Task: estimate the PET-OMat-S (machine-learned potential) result for Sb on the Sn site in half-Heusler ScAuSn (1 in 8).
Answer: substitutional energy 0.30 eV

Task: estimate the DFT (r2SCAN) result for O on the N site (site 3 of 4) in trigonal germanium nitride (space group #159) (1 in 16).
Answer: substitutional energy -0.13 eV

Task: estimate the DFT (r2SCAN) result for Al on the Zn site in rhombohedral MgZnSn2O6 (space group #146) (1 in 4).
Answer: substitutional energy -1.90 eV

Task: estimate the DFT (LDA) result for F on the O site (next to 1 Pd) in orthorhombic Ba2PdO3 (space group #71) (1 in 15) (remark: doubtful: it includes the strain energy of another functional's geometry).
Answer: substitutional energy -1.40 eV

Task: estimate the DFT-PBE result for S on the N site (next to 2 Hf and 4 Ti) in tetragonal Hf3TiC2N2 (space group #99) (1 in 8) (remark: doubtful).
Answer: substitutional energy 1.04 eV

Q: What does DFT-PBEsol give for Zr on the Hf site in tetragonal hafnium titanate (space group #119) (1 in 5) (remark: doubtful)?
A: The substitutional energy is 0.43 eV.

Q: What does MACE-MPA-0 (machine-learned potential) give for Ge on the Ga site in calcite-type gallium borate (space group #167) (1 in 8)?
A: The substitutional energy is 1.25 eV.

Q: What does MACE-MPA-0 (machine-learned potential) give for Bi substituting for Si (site 1 of 4) in Hf2ZrTiSi4 (space group Pm) (1 in 16)?
A: The substitutional energy is 3.10 eV.

Q: What does DFT (LDA) give for F substituting for O in cubic Ag2O (space group Pn-3m) (1 in 8) (remark: doubtful: it includes the strain energy of another functional's geometry)?
A: The substitutional energy is 0.28 eV.

Q: What does DFT-PBEsol give for Se on the Sb site (site 1 of 5) in trigonal In4Al2PSb5 (space group #156) (1 in 15)?
A: The substitutional energy is -0.45 eV.

Task: estimate the PBE+D3(BJ) result for Si on the Ga site (site 2 of 2) in monoclinic InGa2Al3P6 (space group #6) (1 in 4) (remark: doubtful: it includes the strain energy of another functional's geometry).
Answer: substitutional energy 1.33 eV

Task: estimate the PET-OMat-S (machine-learned potential) result for Ga on the Al site (site 1 of 2) in rhombohedral ScInAl2S6 (space group #146) (1 in 8).
Answer: substitutional energy 1.36 eV

Task: estimate the PET-MAD-S 1.6 (machine-learned potential) result for Se on the P site in cubic aluminum phosphide (1 in 27).
Answer: substitutional energy -0.38 eV

Q: What does DFT (LDA) give for Rb on the Cs site in tetragonal CsCd4As3 (space group #123) (1 in 4)?
A: The substitutional energy is 0.23 eV.

Q: What does DFT-PBE give for N on the O site (next to 3 Mg and 3 Zn) in trigonal Mg2ZnO3 (space group #164) (under +3% of biaxial strain in the (0001) plane ({111} on the underlying cubic axes), 1 in 12) (remark: doubtful: it includes the strain energy of another functional's geometry)?
A: The substitutional energy is 5.06 eV.

Q: What does PET-OMat-S (machine-learned potential) give for Sb on the Nb site in hexagonal TaNb2N3 (space group #187) (1 in 8)?
A: The substitutional energy is 5.48 eV.